Calculated properties

compound & space group & functional & unscreened free-electron (Drude) plasma energy [eV] & minimum unscreened plasma energy over polarizations [eV] & position of the lowest plasmon resonance [eV] & Q_LSP (−ε′/ε″) at 633 nm & solar absorptance αs (opaque) [%] & visible light transmittance of a 10 nm film [%] \\
\hline
Sc3N2 & P-3m1 & r2SCAN & 3.26 & 1.54 & 12.62 & 0.40 & 54 & 54 \\
Sr4Cu3Au & Pmm2 & r2SCAN & 3.99 & 2.95 & 5.30 & 0.57 & 39 & 42 \\